Computed values

orthorhombic VNb<sub>2</sub>TaC<sub>4</sub> [#47] by PET-MAD-S 1.6 (machine-learned potential) => volume 10.7 Å³/atom